{"formula": "Ga4Co8Sc18GeSi", "sg": "P4/mmm", "xc": "r²SCAN", "formation energy from the elements [eV per atom]": -0.43}
{"formula": "Zr3Au2N2", "sg": "R-3m", "xc": "r²SCAN", "formation energy from the elements [eV per atom]": -1.26}
{"formula": "RuZnP2O7", "sg": "P2_1/c", "xc": "r2SCAN+rVV10", "formation energy from the elements [eV per atom]": -1.91}
{"formula": "ZrTl2", "sg": "P4/mmm", "xc": "r²SCAN", "formation energy from the elements [eV per atom]": 0.00}